Simulation summary

Calculations on CoFeZr (Imma) with r²SCAN yield a computed band gap of 0.00 eV.